First-principles data

Q: What does DFT-r2SCAN give for YNi2Si2 (P4/nmm)?
A: The DOS within ~0.4 eV of EF is 0.488 states/eV per atom.